| Crystal | Space group | Functional | Remark | Result |
|---|---|---|---|---|
| tetragonal Rh₄Zn₂InGa | P4/mmm | r²SCAN | - | heat of formation -0.59 eV per atom |
| CaY2Se3 | Immm | r²SCAN | - | fraction of daylight transmitted by a 10-nm-thick film 86 %; spectral width of the hyperbolic regime 0.00 eV; mean interband ε″ (800–2500 nm) 9.8 |
| monoclinic CaH₂P₄O₁₂ | P2₁/c | r²SCAN | - | mh* (9° from a) 8.7 m_e; mh* (9° from c*) 11 m_e; hole eff. mass (b direction) 15 m_e |
| CeCoPa2O8 | P2/m | HSE06 | - | computed lowest direct bandgap 2.92 eV; computed band-gap energy (incl. SOC) 2.79 eV |
| orthorhombic Sc₃Rh₄Si₄ | Immm | r²SCAN | - | lightness (L*) 76; CIELAB a* (+ red, − green) 2; CIE b* 0.00; C*ab 2 |
| Heusler Pd2HfSn | Fm-3m | r²SCAN | elastically unstable | density 12 g/cm^3 |
| monoclinic Y₅TeSe₄ | C2/m | r2SCAN+rVV10 | - | bare conduction-electron plasma energy Ep 4.46 eV; lowest of the three principal unscreened plasma energies 3.80 eV; lowest volume plasmon energy Ep 16.76 eV; LSPR quality factor −ε′/ε″ (λ = 633 nm) 1.5; solar-weighted absorptance of an optically thick sample 36 %; fraction of daylight transmitted by a 10-nm-thick film 72 % |
| monoclinic Zn(H₂SO₄)₂(HSO₄)₂ | P2₁/c | r2SCAN+rVV10 shifted to the HSE06 gap | - | long-wavelength refractive index 1.58; ion-clamped dielectric constant 2.48; n(589 nm) 1.59; Δn(λ → ∞) 0.057; double refraction for 589 nm light 0.058; Abbe coefficient 87 |
| Rb2CmNb2O7 | Cmcm | r²SCAN | - | Cm spin moment magnitude (with SOC) 6.25 μ_B |
| HfTi3C2Sb2 | P3m1 | r²SCAN | - | interband part of Im ε(ω) at a photon energy of 0.5 eV 48; interband part of Im ε(ω) at a photon energy of 0.75 eV 35; interband part of Im ε(ω) at a photon energy of 1 eV 31; interband part of Im ε(ω) at a photon energy of 1.25 eV 30; interband part of Im ε(ω) at a photon energy of 1.5 eV 23; interband part of Im ε(ω) at a photon energy of 2 eV 19 |
| LaAuOS | P21 | r²SCAN | - | computed band gap Eg 2.47 eV |
| cubic SrZn₃Ti₄O₁₂ | Im3̄ | r²SCAN | - | first-order pressure coefficient of the electronic gap 2.4 meV/GPa; computed volume deformation potential of the band gap aV -0.52 eV; computed V(∂Eg^dir/∂V) -0.52 eV; bulk modulus under hydrostatic loading 219 GPa |
| SrCoTeO5 | C2/c | HSE06 | - | computed band gap Eg 2.77 eV |
| trigonal Ba₂TeI₂ | P3̄m1 | r2SCAN+rVV10 | - | mean atoms-in-molecules (AIM) charge on Ba 1.47 e; mean atoms-in-molecules (AIM) charge on Te -1.42 e; mean atoms-in-molecules (AIM) charge on I -0.76 e |
| triclinic PdAg₂Au₂ | P1̄ | r²SCAN | - | orbital-resolved DOS at EF for Pd 4d (eV⁻¹ per Pd atom) 0.32; orbital-resolved DOS at EF for Ag 4d (eV⁻¹ per Ag atom) 0.044; orbital-resolved DOS at EF for Au 5d (eV⁻¹ per Au atom) 0.071 |
| orthorhombic Cs₂AgNbS₄ | Fddd | r2SCAN+rVV10 | - | stiffness matrix element C11 65.0 GPa; stiffness matrix element C12 13.2 GPa; stiffness matrix element C13 7.8 GPa; stiffness matrix element C22 25.4 GPa; stiffness matrix element C23 12.3 GPa; stiffness matrix element C33 26.4 GPa |
| tetragonal Ag₃ZnGa₁₂ | P4/mmm | r²SCAN | - | avg. Bader vol. (Ag) 18.7 Å³; avg. Bader vol. (Zn) 15.4 Å³; avg. Bader vol. (Ga) 17.3 Å³ |
| Pb2Cl3F | C2/m | r2SCAN+rVV10 | - | effective mass of electrons 0.80 m_e |
| monoclinic Li₂MnTi₂S₆ | C2/m | HSE06 | - | computed band gap Eg 0.94 eV |
| trigonal EuAl₂Si₂O₈ | P3̄c1 | r²SCAN | - | Si–O nearest-neighbor distance 1.59 angstrom; Al–O nearest-neighbor distance 1.70 angstrom; Eu–O nearest-neighbor distance 2.60 angstrom |
| orthorhombic RbAuUSe₃ | Cmcm | r2SCAN+rVV10 shifted to the HSE06 gap | - | computed E_onset − Eg 0.29 eV; E_onset (direct absorption, α = 10/μm) 2.28 eV; linear absorption coefficient (direct transitions, 589 nm) 0.00 per μm; ideal solar cell efficiency η (thickness L = 0.5 μm, direct absorption) 13.4 % |
| orthorhombic Rb₃NaPb₄ | Cmcm | r²SCAN | - | effective mass of electrons 0.29 m_e |
| monoclinic Ca₂PtSi₂ | C2/m | r²SCAN | - | n(Pt 5d) per atom summed over filled states 9.1; band center ε_5d − EF of occupied Pt states -3.74 eV; n(Si 3p) per atom summed over filled states 3.4; band center ε_3p − EF of occupied Si states -2.60 eV |
| La2Zn3Ga5 | Ibam | r²SCAN | - | interband part of Im ε(ω) at a photon energy of 3 eV 19; interband part of Im ε(ω) at a photon energy of 5 eV 6.9 |
| KCu7S4 | P1 | r2SCAN shifted to the HSE06 gap | - | real part of the refractive index at 589 nm with the electric field 39° off the a axis 3.20; refractive index at 589 nm in a direction 26° from the b axis 3.22; refractive index at 589 nm at 39° to the c axis 3.36 |
| tetragonal Cr₂MnPt₉ | P4/mmm | r²SCAN | - | net magnetization 0.00 μ_B/atom |
| triclinic C₁₁H₁₄OS | P1̄ | r2SCAN+rVV10 shifted to the HSE06 gap | - | E_onset (direct absorption, α = 1/μm) 4.24 eV; computed E_onset − Eg 0.10 eV; E_onset (direct absorption, α = 10/μm) 4.52 eV; linear absorption coefficient (direct transitions, 589 nm) 0.00 per μm; ideal solar cell efficiency η (thickness L = 0.5 μm, direct absorption) 0.0 % |
| tetragonal TiCuSn₄ | P4/mcc | r²SCAN | - | avg. Bader vol. (Ti) 12.5 Å³; avg. Bader vol. (Cu) 15.0 Å³; avg. Bader vol. (Sn) 25.0 Å³ |
| monoclinic Fe₂GeI₈ | C2/m | r2SCAN+U+rVV10 | - | net magnetization 0.00 μ_B/atom |
| V6AuSn | Pm-3 | r²SCAN | - | n(Sn 5p) per atom summed over filled states 3.3; band center ε_5p − EF of occupied Sn states -3.47 eV |
| KLuP2S6 | P-1 | r²SCAN | - | n(K 3p) per atom summed over filled states 6.0; occupied K 3p band center relative to the valence band maximum -12.53 eV; n(Lu 5d) per atom summed over filled states 1.7; n(Lu 4f) per atom summed over filled states 14; occupied Lu 4f band center relative to the valence band maximum -4.15 eV; n(P 3p) per atom summed over filled states 2.9 |
| NbI5 | P-1 | r2SCAN+rVV10 | - | effective mass of electrons 2.70 m_e |